DFT results

- tetragonal SrHfO$_3$ in I4/mcm, no. 140, +0.75% [100] uniaxial strain: PET-OMat-S (machine-learned potential) energy relative to the unstrained structure 0.529 meV per atom, σ$_{uniaxial}$ (tensile > 0) 1.602 GPa